First-principles data

SiH2 bound to the Si-terminated (210) face of TiSi (unit cell with b < c < a)
functional: RPBE//rev-vdW-DF2
remark: the same calculation in rev-vdW-DF2 missed its lab check
energy of formation from SiH4(g) and H2(g): -0.17 eV

CH2C(O)CHCO/Cu(111)
functional: r2SCAN+rVV10//rev-vdW-DF2
remark: the same calculation in rev-vdW-DF2 missed its lab check
formation energy taking CH4(g), H2O(g) and H2(g) as reference states: 6.77 eV

CH2CH adsorbed on Si-terminated IrSi(011) (axes b < a < c)
functional: optB88-vdW//rev-vdW-DF2
remark: the same calculation in rev-vdW-DF2 missed its lab check
energy of formation from CH4(g) and H2(g): 1.80 eV

surface-bound CH2CHCC on aluminum-terminated Al3Ta(110)
functional: optB88-vdW//rev-vdW-DF2
remark: the same calculation in rev-vdW-DF2 missed its lab check
energy of formation from CH4(g) and H2(g): 4.94 eV